Simulation summary

According to r2SCAN+rVV10, a single Ru adatom on one layer of pseudomorphic Cu on Ir(111) (remark: this method missed its lab check on metal adatoms; the adatom is metastable, as it's lower once it enters or rearranges the surface; it's partly embedded in the top layer; the added element's arrangement is assumed) has an E$_{ads}$ (vs. isolated atom, negative = bound) of -4.037 eV.
At the r2SCAN+rVV10 on r2SCAN geometries level, an extra Ga atom in amorphous silicon oxycarbide with 9% C and no H (mean over cells' lowest sites) (remark: not checked against measurements; the glass is a bond-switching model; charge or spin leaves the guest in some cells) shows a trap level E$_{t}$ − E$_{v}$ (2+/+) of 0.34 eV.
At the transition-state theory on HSE06-D3(BJ)//r2SCAN+rVV10 level, the etch step CCl4(g) → CCl3 (on 1 Ge) + Cl (on 1 Ge) (CCl4 breaking its C-Cl bond) on bare Ge(100), with buckled dimers (p(2×2)) (1.28 nm² cell) (remark: not checked against measurements) shows a log10 of the rate per vacant site in s⁻¹ for barrier crossing from the gas phase, 1 Torr and 25 °C of 3.8, a log10 of the rate per vacant site in s⁻¹ for barrier crossing from the gas phase, 1 Torr and 250 °C of 3.2, a log10 of the rate per vacant site in s⁻¹ for barrier crossing from the gas phase, 1 Torr and 600 °C of 3.1, a log10 of the first-order rate constant in s⁻¹ for reaction of the adsorbed reactant at 25 °C of 5.8, a log10 of the first-order rate constant in s⁻¹ for reaction of the adsorbed reactant at 250 °C of 8.9 and a log10 of the first-order rate constant in s⁻¹ for reaction of the adsorbed reactant at 600 °C of 10.5.
At the LAK on r2SCAN geometries level, a Zn atom (neighbours O at 1.89, 2.03, 2.05 and 2.08 Å; nearest metal Ga at 3.01 Å; 4.73 Å from the defect) at an O vacancy (charge +1; the missing O was bonded to 3 Ga; nearest metals Ga at 1.7 Å, Ga at 1.7 Å, Zn at 3.1 Å, Ga at 3.3 Å and Zn at 3.3 Å) in amorphous mixed oxide of indium, gallium and zinc in the atomic proportions 1:3:2 (remark: not checked against measurements; a learned potential made the glass; the isotropic part lacks core polarization; this form is never the stable one in HSE06) shows a ⁶⁷Zn isotropic hf coupling of 12.6 MHz, a ⁶⁷Zn hyperfine principal value (smallest in magnitude) of 12.1 MHz, a principal ⁶⁷Zn hyperfine coupling constant of intermediate magnitude of 12.2 MHz and a principal ⁶⁷Zn hyperfine coupling constant of largest magnitude of 13.5 MHz.
At the LAK on r2SCAN geometries level, β-Ga2O3 (C2/m) with W on 4.17% of the Ga sites (1.6×10²¹ cm⁻³) (periodic array of neutral dopants, site beside 6 O, at the undoped r2SCAN lattice, site symmetry m, no spin-orbit coupling) (remark: not checked against measurements; dopant states pin the Fermi level, so the carrier count is an estimate) shows a mean energy of the majority-spin W d level in the conduction band (above the valence band edge) of 3.52 eV, a bottom of the majority-spin W d level in the conduction band (above the valence band edge) of 3.43 eV, a top of the majority-spin W d level in the conduction band (above the valence band edge) of 3.60 eV, a filling of the majority-spin W d level in the conduction band of 96 % and a share on W of the majority-spin W d level in the conduction band of 78 %.
At the DD-r2SCAN level, a defect pair of a beryllium atom occupying an aluminum lattice site and a vacant aluminum site in AlN (μ$_{tot}$(q = +1) = 1 μB, μ$_{tot}$(q = 0) = 0 μB, q = 0 in a metastable atomic configuration) (remark: the same atoms are lower as another defect; from an extrapolated curve; such barriers missed their lab check, and real ones can be far lower) shows a classical hole-capture energy barrier from the crossing of the configuration-coordinate curves, initial charge 0 of 0.81 eV.
At the r2SCAN-D4//ωB97X-D3(BJ) level, the ligand-exchange pathway from GaF$_{3}$ + BH$_{3}$ to GaHF$_{2}$ + BH$_{2}$F in the gas phase (remark: not checked against measurements) shows an enthalpy of the singlet transition state for step 2 of 2 relative to the separated reactants at 298 K of -107.5 kJ/mol.
According to ωB97M-V/SMD//B3LYP-D4, Si–Si bond breaking by HF attack on Si(OH)$_{3}$-SiH$_{3}$ in water (cluster model for Si) (4 additional explicit water molecules, 1 M etchant, associative mechanism) (remark: this method missed its lab check) has an E$_{elec}$(PC) rel. to isolated reactants of -172.8 kJ/mol.